r²SCAN run on CuRh4Sr2Sb3 [C222, no. 21], Co substitutional on Rh (CoRh) (site 1 of 3), 1-in-12 replacement (remark: doubtful) finished: substitution energy = 1.06 eV
r²SCAN run on Zn2Pd2Ca [P4/mbm, no. 127] finished: lattice constant a = 7.486 Å, lattice constant c = 2.959 Å
r2SCAN+D3(BJ) run on TaSe2H [Cm] finished: bulk modulus = 54 GPa
GGA-PBEsol run on Cs4ClI3 [Cmmm], neutral I interstitial, 32-atom cell, from the pure elements (remark: doubtful: the cell, or its vacuum, may be too small for this result) finished: defect formation energy = 0.34 eV